Simulation summary

Ti4Fe3Rh (Im-3m) was studied in r2SCAN, where its density equals 7.01 g/cm³, its energy above competing phases equals 23 meV/atom, its cohesive energy equals 5.14 eV/atom and its states at Fermi level equals 0.56 per eV per atom.

Within r2SCAN, SrNi5 intermetallic (P6/mmm) is found to have a density of 7.46 g/cm³, an energy above competing phases of 41 meV/atom, a cohesive energy of 4.16 eV/atom and a states at Fermi level of 0.90 per eV per atom.

MnSe (manganese selenide) (P6_3mc) was studied in r2SCAN+rVV10, where its density equals 4.51 g/cm³ and its cohesive energy equals 3.98 eV/atom. In the lab, MnSe (Fm-3m) shows a density of 5.55 g/cm³ (288 K) and a cohesive energy of 680 kJ/mol (heats of formation).

HgBrCl (Pnma) was studied in r2SCAN+D4, where its density equals 5.86 g/cm³ and its energy above competing phases equals 9 meV/atom. As measured, HgBrCl (phase not stated) has a density of 5.72 g/cm³.

Within PBE, CuSiO3 (Pmma) is found to have a density of 3.38 g/cm³, an energy above competing phases of 80 meV/atom and a cohesive energy of 5.31 eV/atom.

LiAgF6 (lithium silver fluoride) (Fm-3m) was studied in PBE, where its density equals 3.00 g/cm³, its energy above competing phases equals 31 meV/atom and its cohesive energy equals 2.66 eV/atom.

Zr2GeO6 (P-1) was studied in PBE, where its density equals 5.64 g/cm³, its energy above competing phases equals 25 meV/atom and its cohesive energy equals 6.66 eV/atom.

ThVN3 (thorium vanadium nitride) (Pm-3m) was studied in r2SCAN, where its density equals 9.47 g/cm³, its cohesive energy equals 6.38 eV/atom and its states at Fermi level equals 0.157 per eV per atom.

Within r2SCAN, Y2MnO4 (Pbam) is found to have a density of 5.52 g/cm³, an energy above competing phases of 144 meV/atom and a cohesive energy of 6.43 eV/atom.

Within r2SCAN+U, CrSbO4 (Cmmm) is found to have a density of 6.09 g/cm³ and an energy above competing phases of 10 meV/atom.

Within r2SCAN, Sr2LuNbO6 (strontium lutetium niobium oxide) (P2_1/c) is found to have a density of 6.50 g/cm³, an energy above competing phases of -47 meV/atom and a cohesive energy of 6.54 eV/atom.

CoFeF7 (cobalt iron fluoride) (Imma) was studied in r2SCAN, where its density equals 3.37 g/cm³, its energy above competing phases equals 12 meV/atom and its cohesive energy equals 3.88 eV/atom.

ErGa2 intermetallic (P6/mmm) was studied in PBE, where its density equals 8.24 g/cm³, its energy above competing phases equals -11 meV/atom and its states at Fermi level equals 0.40 per eV per atom.

TaW6Ge (tantalum tungsten germanide) (P4/mmm) (non-spin-polarized) was studied in r2SCAN, where its density equals 17.65 g/cm³, its cohesive energy equals 7.34 eV/atom and its states at Fermi level equals 0.47 per eV per atom.

K2ZnGeTe4 (C2) was studied in r2SCAN, where its density equals 4.16 g/cm³, its energy above competing phases equals 23 meV/atom and its cohesive energy equals 2.72 eV/atom.

PdOs2O6 (palladium osmium oxide) (P4_2/mnm) was studied in PBEsol, where its density equals 9.99 g/cm³ and its states at Fermi level equals 0.45 per eV per atom.

Within r2SCAN+U, Co3Sb4O6F6 (R3) is found to have a density of 5.31 g/cm³ and an energy above competing phases of -7 meV/atom.

Within PBE, Li2RhPd intermetallic (Fm-3m) is found to have a density of 7.21 g/cm³, an energy above competing phases of 161 meV/atom, a cohesive energy of 3.31 eV/atom and a states at Fermi level of 0.57 per eV per atom.

Within r2SCAN, Eu2Ir2HgSn3 intermetallic (Cm) is found to have a density of 11.21 g/cm³, an energy above competing phases of 42 meV/atom, a cohesive energy of 4.17 eV/atom and a states at Fermi level of 0.79 per eV per atom.

Y4AsP2 (C2/c) was studied in PBE, where its density equals 4.53 g/cm³, its energy above competing phases equals 8 meV/atom, its cohesive energy equals 5.20 eV/atom and its states at Fermi level equals 0.39 per eV per atom.

Si3AsP2 (P-62m) was studied in r2SCAN+rVV10, where its density equals 2.65 g/cm³, its energy above competing phases equals 24 meV/atom and its cohesive energy equals 4.23 eV/atom.

Within PBE, CsRbAu2 (Pmmn) is found to have a density of 5.27 g/cm³ and a cohesive energy of 2.18 eV/atom.

Within r2SCAN+rVV10, BaNiS2 (barium nickel sulfide) (P4/nmm) is found to have a density of 4.93 g/cm³, a cohesive energy of 4.78 eV/atom and a states at Fermi level of 0.26 per eV per atom. When BaNiS2 (P4/nmm) is measured, the density is 4.94 g/cm³ (tetragonal, single crystal, directly measured density).

Within r2SCAN, SrAlSiH (P3m1) is found to have a density of 3.11 g/cm³, an energy above competing phases of -54 meV/atom and a cohesive energy of 3.62 eV/atom.